First-principles data

## InGa3AsSb3 in #8
optB88-vdW results
D(E) averaged from about 0.2 eV below to about 0.2 eV above EF: 0.408 states/eV per atom

## intermetallic MgZrGa6 in #123
N12 results
D(E) averaged from about 0.2 eV below to about 0.2 eV above EF: 0.357 states/eV per atom

## intermetallic MgIrGa in #107, under biaxial strain of +1% in the (001) plane
r²SCAN results
D(E) averaged from about 0.2 eV below to about 0.2 eV above EF: 0.396 states/eV per atom
avg. Fermi velocity vF: 3.437 10⁵ m/s
E_strain: 2.201 meV/atom
avg. in-plane stress (+ = tension): 2.168 GPa

## HfZr3Zn2 in P4mm, on the lattice of HfZr3Cu2
r2SCAN+rVV10 results
D(E) averaged from about 0.2 eV below to about 0.2 eV above EF: 0.856 states/eV per atom

## V5Zn in Cmmm
HSE06 results
D(E) averaged from about 0.2 eV below to about 0.2 eV above EF: 0.702 states/eV per atom

## ZrNbRu2 in P4/mmm
r²SCAN results
D(E) averaged from about 0.2 eV below to about 0.2 eV above EF: 0.870 states/eV per atom
avg. Fermi velocity vF: 3.457 10⁵ m/s
unscreened plasma energy averaged over polarisation directions: 4.834 eV
ωp (basal plane): 4.861 eV
ωp ∥ c: 4.779 eV
direction-averaged ρλ: 9.816 10⁻¹⁶ Ω m²

## hafnium ruthenium boride HfRu2B2 in #139
PBEsol results
D(E) averaged from about 0.2 eV below to about 0.2 eV above EF: 0.614 states/eV per atom

## eta-AuSn4 in #68, +1.6% [100] uniaxial strain
MVS results
D(E) averaged from about 0.2 eV below to about 0.2 eV above EF: 0.379 states/eV per atom

## scandium bismuth selenide ScBiSe in #139
HSE06 results
remark: doubtful: the k-mesh, or the interpolation on it, may be too coarse
D(E) averaged from about 0.2 eV below to about 0.2 eV above EF: 0.050 states/eV per atom

## Ti2ZnN in P63/mmc
revTPSS results
D(E) averaged from about 0.2 eV below to about 0.2 eV above EF: 0.533 states/eV per atom

## MoIrGeSi in P4mm
r2SCAN+SOC results
D(E) averaged from about 0.2 eV below to about 0.2 eV above EF: 0.537 states/eV per atom
avg. Fermi velocity vF: 4.892 10⁵ m/s

## cerium palladium antimonide CePdSb in #194
r²SCAN results
D(E) averaged from about 0.2 eV below to about 0.2 eV above EF: 0.483 states/eV per atom
spin polarisation in the vicinity of the Fermi level: 62.71 %
maximum site-projected spin moment: 0.999 μB
experimental value: CePdSb (phase not stated): ordered moment 0.9 μB (for Ce, low temperature)

## CoNi2CuAl4 in Pmmm
optB88-vdW results
D(E) averaged from about 0.2 eV below to about 0.2 eV above EF: 0.482 states/eV per atom

## intermetallic TaW3Ni2 in #42
HISS results
D(E) averaged from about 0.2 eV below to about 0.2 eV above EF: 0.519 states/eV per atom

## hcp silver, under +2.25% shear between [0001] and [11-20]
mBEEF results
D(E) averaged from about 0.2 eV below to about 0.2 eV above EF: 0.271 states/eV per atom
avg. Fermi velocity vF: 14.05 10⁵ m/s
E_strain: 0.402 meV/atom
shearing stress: 0.457 GPa

## Hf3S4Te2 in P3m1
LDA results
D(E) averaged from about 0.2 eV below to about 0.2 eV above EF: 0.253 states/eV per atom